We ran r2SCAN on HSE06 geometries on Ge on Si's site next to a vacancy of N in β-Si3N4 (P63/m) (charge -2, spin 1/2, on the N site with 3 Si at a mean 1.74 Å, about Cs symmetry, nucleus: N with 3 Si at 1.71 to 1.75 Å, 4.63 Å from the atom with the most spin, mean of 2 alike) (remark: in a test radical the isotropic part was over 25% off the all-electron value) and found that its isotropic part of the nitrogen-14 hyperfine tensor is 2.47 MHz and its b(¹⁴N) in A∥ = a + 2b is 0.20 MHz.
When gaseous Sn(NH2) (name: amidotin) is calculated with binary-encounter-Bethe (BEB) theory on Hartree-Fock orbitals with an ωB97M-V threshold (remark: not checked against measurements), the peak total electron-impact ionisation cross-section is 7.54 Å² and the peak position of the electron-impact ionization cross section is 54 eV.
When an O atom (bonded to C, and to Ti of the surface) of intact adsorbed EtCOOH on bare, unpassivated (100) TiN (0.86 nm⁻² coverage) is calculated with RPBE ΔSCF on r2SCAN+rVV10 geometries (remark: its lab check passed, but had no case like this; at best metastable, as a reacted form is lower), the Fermi-referenced O 1s XPS binding energy calibrated to a single measured peak is 532.54 eV.
We ran HSE06 on silver on the carbon site in 4H-carborundum (P6_3mc, no. 186) (4H polytype, +3 charge state at the carbon h site) (remark: from a small supercell, whose images affect the defect strongly) and found that its radial distance R of the 3 nearest Si atoms from Ag is 2.31 angstrom, its force constant k of the Ag–Si stretch (3 nearest Si atoms) is 10.2 eV/Å², its distance between Ag and its 4th closest Si neighbour is 2.31 angstrom and its Ag–Si stretching force constant for the 4th nearest Si atom is 10.2 eV/Å².
When gaseous Ga(vinyl) (name: vinylgallium) is calculated with binary-encounter-Bethe (BEB) theory on Hartree-Fock orbitals with an ωB97M-V threshold (remark: not checked against measurements), the peak total electron-impact ionisation cross-section is 8.55 Å² and the peak position of the electron-impact ionization cross section is 66 eV.
When an O atom (bonded to 2 Si at 1.61 to 1.62 Å with an angle of 135°; 3.0 Å from the defect's centre; 3.1 Å into the amorphous SiO2 from the interface) at an O vacancy with added 2 F (charge 0; 0.4 Å into the amorphous SiO2 from the interface) in a stack of SiO2/Si(001) (model 2) is calculated with HSE06 ΔSCF (remark: atoms' shifts narrowly missed their lab check; one small model of the interface), the EB(O 1s, with defect) − EB(O 1s, same atom without defect) is 0.26 eV.
We ran ωB97M-V/SMD//B3LYP-D4 on the first transition state in the aqueous cleavage of the Si-N bond of Si(NHSiH3)3-NH2 (a cluster model of silicon nitride) by water (3 further explicit waters, in pure water, associative path; at this point: Si-O forms) and found that its Wiberg bond index (WBI) for the Si-N bond to the departing group is 0.56, its IAO partial charge of the central Si is 1.74 e, its leaving-nitrogen IAO charge is -0.78 e and its Si-O Wiberg bond order (forming bond) is 0.14.
We ran r2SCAN on an O atom (bonded to 1 In and 2 Ga; 2.54 Å from the defect) at an O vacancy holding one H (charge -1; as H on metal; the missing O was bonded to 1 In and 2 Ga; nearest metals Ga at 1.5 Å, Ga at 1.7 Å, In at 2.7 Å, Zn at 3.1 Å and In at 3.5 Å) in amorphous phase of In-Ga-Zn-O with 1:3:2 cation stoichiometry (remark: such values missed their lab check; a learned potential made the glass; metals trap two of the electrons, and in HSE06 such forms are almost never as stable as charge +1) and found that its ¹⁷O quadrupole coupling constant (C_Q) is 4.95 MHz and its asymmetry parameter of the nuclear quadrupole interaction is 0.34.
When tetraisopropoxohafnium adsorbed on AlN(0001) with every outermost Al atom capped, 75% by NH2 and 25% by NH3 (10 Pa gas pressure, 1.00 nm² cell) is calculated with transition-state theory on r2SCAN+rVV10 (remark: not checked against measurements; crowded by its periodic images; the polar slab has an unscreened field), the log10 θeq of the intact molecule at 250 °C, neglecting reactions is -4.2.
We ran LDA on parallel bilayer InSe sliding from the AbbA BccB to the AbbA CaaC configuration (at 2 GPa vertical pressure, sites listed from the bottom up, capitals for anions) (remark: not checked against measurements) and found that its second-order 2D elastic constant C11 of a single sheet is 57.5 N/m and its second-order 2D elastic constant C12 of a single sheet is 16.5 N/m.
We ran transition-state theory on HSE06-D3(BJ)//r2SCAN+rVV10 on the reaction Si3H8(g) + H* → SiH3* + Si2H6(g) (exchange with a surface group; the molecule's Si atom gives one of its own H atoms to the leaving group, and takes the surface's) at a surface Si atom on Si(001)-(2×1)-H surface with the in-plane lattice strained −3.0% from its unstrained value (surface supercell of 2.22 nm²) (remark: not checked against measurements; a higher saddle may lie on the way; a lower path may exist) and found that its log10 k (s⁻¹) for barrier crossing from the adsorbed state, 800 °C is 3.9 and its log10 k (s⁻¹) for barrier crossing from the adsorbed state, 1000 °C is 5.4.
When the gas-phase ion-pair formation e⁻ + MeCH=NH → CH3CHN⁺ (rearranged) + H⁻ + e⁻ (parent molecule: ethanimine) is calculated with CCSD(T)//ωB97X-D3(BJ) (remark: not checked against measurements), the thermochemical threshold at 0 K is 9.55 eV.
When TaCl5 on substrate-free graphene (adsorbed without dissociation, 0.77/nm²) is calculated with RPBE-D3//r2SCAN+rVV10 (remark: not checked against measurements), the adsorption energy, negative when adsorption is favourable is -0.46 eV.
When V_O in amorphous In-Ga-Zn-O (In:Ga:Zn = 4:2:3 at. ratio) (model 5 (168 atoms/cell)) is calculated with DD-PBE0 + transition-state theory with r2SCAN prefactors (remark: a learned potential made the glass; not checked against measurements), the log₁₀(D / cm² s⁻¹) at 100 °C for EF = E_CBM, including trapping at q = 0 is -24.2, the log₁₀(D / cm² s⁻¹) at 200 °C for EF = E_CBM, including trapping at q = 0 is -19.1, the log₁₀(D / cm² s⁻¹) at 300 °C for EF = E_CBM, including trapping at q = 0 is -15.8 and the log₁₀(D / cm² s⁻¹) at 400 °C for EF = E_CBM, including trapping at q = 0 is -13.5.
When CH3CH2CHC(a) → CH3CHCHC(a) + H(a) on the Si-terminated (111) face of CoSi2 is calculated with harmonic transition-state theory on RPBE//rev-vdW-DF2, the log₁₀ of the forward rate constant kf (s⁻¹) at 200 °C is 2.6, the log₁₀ of the forward rate constant kf (s⁻¹) at 300 °C is 4.3, the log₁₀ of the forward rate constant kf (s⁻¹) at 400 °C is 5.6 and the common logarithm of the rate constant of the back reaction in s⁻¹ per site, at 300 °C and unit coverages is 6.7.
We ran ωB97M-V/SMD//B3LYP-D4 on the intermediate in the aqueous oxidation of the Ge-Ge bond of GeH2F-GeH3 (a cluster model of germanium) by H2O2 (3 further explicit waters, etchant at 1 mol/L, multistep oxidation; at this point: adduct) and found that its Wiberg bond order between the central Ge and the leaving Ge is 0.95, its IAO partial charge of the central Ge is 0.70 e, its leaving-germanium IAO charge is 0.24 e and its Ge-O Wiberg bond order (new bond) is 0.45.
We ran PBEsol on antipolar orthorhombic (Pbca) ZrO2 with Al on 6.25% of the cation sites, compensating vacancies on 1.56% of the O sites and uncompensated vacancies on 1.56% of the O sites (stress-free, one quasi-random Zr30Al2O62 cell) (remark: not checked against measurements) and found that its energy difference from the polar Pca2_1 phase, E − E(Pca2_1) is 16.6 meV per formula unit.
When polar orthorhombic (Pca21) Hf0.5Zr0.5O2 with Ce on 6.25% of the cation sites (clamped to the polar phase's (001) plane at 0% biaxial strain, in its own lowest orientation, one quasi-random Hf15Zr15Ce2O64 cell) is calculated with r2SCAN (remark: not checked against measurements), the min(apc, bpc, cpc) is 5.078 angstrom, the intermediate pseudocubic lattice parameter is 5.107 angstrom and the longest pseudocubic lattice parameter is 5.286 angstrom.
We ran transition-state theory on rev-vdW-DF2//r2SCAN+rVV10 on the reaction H* + H* → H2(g) (recombinative desorption) at neighbouring atoms of two dimers in one row (Si-H and Si-H) on otherwise clean Si(001)-2×1, with one As atom as the first atom's partner in its dimer (2.36 nm² cell) (remark: r2SCAN+rVV10 missed its lab check on barriers; a bare dimer is flat rather than buckled in some state) and found that its log k (base 10, s⁻¹), 400 °C is -0.5, its log k (base 10, s⁻¹), 600 °C is 2.9, its log k (base 10, s⁻¹), 800 °C is 5.1 and its log k (base 10, s⁻¹), 1000 °C is 6.5.
We ran rev-vdW-DF2//r2SCAN+rVV10 on the reaction Ge-H* + SiH3Cl → Ge-SiH2Cl* + H2 on Ge(100)-(2×1), with one H on each dimer atom (1.28 nm² cell) (remark: r2SCAN+rVV10 missed its lab check on barriers) and found that its activation energy Ea referenced to the adsorbed state is 1.84 eV and its energy of the transition state with respect to the separated reactants is 1.58 eV.
We ran transition-state theory on HSE06-D3(BJ)//r2SCAN+rVV10 on the reaction O-H* + Hf(NMe2)4 → O-Hf(NMe2)3* + HNMe2 (Hf(NMe2)4 = tetrakis(dimethylamido)hafnium) at a full inhibitor layer of acetic acid (bound by AcOH + OH* → C2H3O2* + H2O; 5.7 per nm²), less one molecule per cell, on native oxide of Co metal (wurtzite CoO(0001) model, 5.7 bridging OH groups per nm²) (10 Pa gas pressure, 1.40 nm² cell) (remark: not checked against measurements; with estimated vibrations) and found that its log10 of the site-normalized net reaction rate in s⁻¹ at 150 °C, with competing channels neglected is -17.4, its log10 of the site-normalized net reaction rate in s⁻¹ at 250 °C, with competing channels neglected is -15.5 and its log10 of the site-normalized net reaction rate in s⁻¹ at 350 °C, with competing channels neglected is -14.1.
We ran PBE0-D3(BJ) on the gas-phase reaction Si(OMe)4 → SiH(OMe)3 + HCHO (remark: not checked against measurements) and found that its enthalpy of reaction at 298 K is 211.4 kJ/mol and its ΔS_rxn at 298 K and 1 bar is 173 J/(mol K).
When gas-phase dissociative attachment (e + GeCl3(OCH2CF3) → OCH2CF3⁻ + GeCl3) is calculated with r2SCAN-D4//ωB97X-D3(BJ) (remark: not checked against measurements), the thermochemical threshold at 0 K is 1.00 eV.
When the reaction Ru(chd)(CO)3 → Ru(chd)(CO)2* + CO (neutral ligand's displacement; chd = 1,3-cyclohexadiene) on hydroxylated α-Al2O3 substrate, (0001) face, bridging OH site density 15.3 nm⁻² (surface supercell of 1.37 nm²) is calculated with transition-state theory on rev-vdW-DF2//r2SCAN+rVV10 (remark: not checked against measurements; a higher saddle may lie on the way; a lower path may exist; the saddle may be that of another motion), the log10 k (s⁻¹) for barrier crossing from the adsorbed state, 100 °C is -13.0, the log10 k (s⁻¹) for barrier crossing from the adsorbed state, 200 °C is -7.3, the log10 k (s⁻¹) for barrier crossing from the adsorbed state, 300 °C is -3.7 and the log10 k (s⁻¹) for barrier crossing from the adsorbed state, 400 °C is -1.1.